Calculated properties

Crystal & Symmetry & System & Theory & Remark & Smallest-magnitude principal value of the ¹⁷O hyperfine tensor [MHz] & ¹⁷O HFC principal value Aii (second largest in magnitude) [MHz] & Largest-magnitude principal value of the ¹⁷O hyperfine tensor [MHz] & A_iso^core(¹⁷O) [MHz] \\
\hline
monoclinic ZrO2 & No. 14 & substitutional Cr on the Zr site, charge 0, spin 1, about C1 symmetry, nucleus: O with 1 Cr at 1.80 Å and 2 Zr at 2.15 to 2.20 Å, 1.8 Å from the atom with the most spin & HSE06 & - & -6.50 & 8.18 & 14.7 & -2.65 \\
zircon-type ZrSiO4 & - & substitutional La on the Zr site, charge +1, spin 1, about C1 symmetry, nucleus: O with 1 Si at 1.60 Å, 1 Zr at 2.14 Å and 1 La at 2.44 Å, 2.43 Å from the atom with the most spin & HSE06 & the defect's images may have set the spin's place & 4.69 & 4.87 & -17.3 & 6.16 \\
tetragonal SrTiO3 & No. 140 & substitutional Re on the Ti site, charge 0, spin 3/2, about C4h symmetry, nucleus: O with 1 Ti at 1.93 Å, 1 Re at 1.99 Å and 4 Sr at 2.78 to 2.80 Å, 1.99 Å from the atom with the most spin, mean of 6 alike & HSE06 & some of the distortion may be the host's own & -1.27 & -1.31 & 4.93 & 2.37 \\
hexagonal La2O3 & No. 164 & complex of substitutional Si on the La site and an O vacancy defect, charge 0, spin 1/2, on the O site with 4 La at a mean 2.39 Å, about Cs symmetry, nucleus: O with 4 La at 2.36 to 2.41 Å, 4.66 Å from the atom with the most spin & HSE06 & this charge is never the stable one & -0.16 & -0.17 & -5.17 & 1.20 \\
ZnO & - & complex of substitutional Cu on the Zn site and substitutional Sn on the Zn site, charge +2, spin 1/2, about C1 symmetry, nucleus: O with 1 Cu at 1.90 Å and 3 Zn at 1.97 to 2.00 Å, 1.9 Å from the atom with the most spin & HSE06 & - & 0.03 & 0.95 & -28.8 & 7.65 \\
zircon-type HfSiO4 & - & complex of substitutional F on the O site and interstitial H, charge +1, spin 1/2, about C1 symmetry, nucleus: O with 1 Si at 1.64 Å and 2 Hf at 2.14 to 2.27 Å, 2.19 Å from the atom with the most spin & HSE06 & this charge is never the stable one & -17.0 & -17.1 & -40.1 & 5.75 \\
alpha-Al2O3 & No. 167 & interstitial Ru, charge -1, spin 1/2, about C1 symmetry, nucleus: O with 3 Al at 1.86 to 2.01 Å and 1 Ru at 2.01 Å, 2.01 Å from the atom with the most spin & HSE06 & this charge is never the stable one & 0.86 & 4.28 & -15.1 & 1.85 \\
HfO2 & No. 29 & complex of substitutional Ti on the Hf site and interstitial H, charge -3, spin 1, about C1 symmetry, nucleus: O with 3 Hf at 2.04 to 2.32 Å, 1 H at 2.15 Å and 1 Ti at 2.25 Å, 2.25 Å from the atom with the most spin & HSE06 & the electron may be partly the host's own & 0.86 & 2.17 & 2.79 & 0.03 \\